MACE-MPA-0 (machine-learned potential) predicts that Pb3HfTi2O9 (space group P4mm) has an average volume per atom of 14 Å³ per atom.